Simulation summary

DFT-r2SCAN gives Be on Nb's site in amorphous NbN (mean over sites) (remark: not checked against measurements; a learned potential made the glass; some hops end in hardly any well; sites were chosen for an easy hop of the host's atom) a migration energy for exchange with a neighbouring Nb vacancy of 0.82 eV.